DFT results

With DFT-LDA, we obtain for AlZn2NaSeS3 (space group Cm, no. 8) a formation energy of -1.0 eV/atom. Calculations on PtNiS2 (space group I4122, no. 98) with r²SCAN+rVV10 (remark: doubtful: it includes the strain energy of another functional's geometry) yield a formation energy of -0.5 eV/atom. Calculations on SrTe (strontium telluride) (space group P63/mmc, no. 194) with OFR2 yield a formation energy of -1.8 eV/atom. With rev-vdW-DF2, we obtain for a sheet of Mg2VBr6 (space group C2/m) (1 layer) a formation energy of -1.5 eV/atom. With HSE06 hybrid DFT, we obtain for CoFe3Mn (space group Imm2, no. 44) (remark: doubtful: it includes the strain energy of another functional's geometry) a formation energy of 0.5 eV/atom. Calculations on MoW2Nb3 (space group P4mm, no. 99) with HSE06 hybrid DFT (remark: doubtful: it includes the strain energy of another functional's geometry) yield a formation energy of -0.1 eV/atom. With MACE-MPA-0 (machine-learned potential), we obtain for Al3B4N6As (space group R3m, no. 160) a formation energy of -0.7 eV/atom. Calculations on AuBaO2 (space group R-3m, no. 166) with BEEF-vdW (remark: doubtful: it includes the strain energy of another functional's geometry) yield a formation energy of -1.5 eV/atom. With MS-PBEl, we obtain for ReMnK2F12 (space group R-3m, no. 166) (remark: doubtful: it includes the strain energy of another functional's geometry) a formation energy of -2.3 eV/atom. With r²SCAN+D3(BJ), we obtain for VTi2HfSe8 (space group P2/m, no. 10) a formation energy of -1.2 eV/atom. With GGA-PBEsol, we obtain for Hg2MgCdS3Se (space group Pm, no. 6) a formation energy of -0.6 eV/atom. With r²SCAN+rVV10, we obtain for Bi2SeS3 (space group Cm, no. 8) (remark: doubtful: it includes the strain energy of another functional's geometry) a formation energy of -0.4 eV/atom. With OFR2, we obtain for PdPt4Fe (space group P4/mmm, no. 123) (remark: doubtful: it includes the strain energy of another functional's geometry) a formation energy of -0.1 eV/atom. With MS-PBEl, we obtain for Ni5Si (space group Pmmn, no. 59) (remark: doubtful: it includes the strain energy of another functional's geometry) a formation energy of -0.3 eV/atom. With rMS-RPBEl, we obtain for Co3MoSi3Ge (space group P1, no. 1) (remark: doubtful: it includes the strain energy of another functional's geometry) a formation energy of -0.3 eV/atom. With PBEsol+D3(BJ), we obtain for Bi2CeLi3 (space group P-3m1, no. 164) (remark: doubtful: it includes the strain energy of another functional's geometry) a formation energy of -0.6 eV/atom.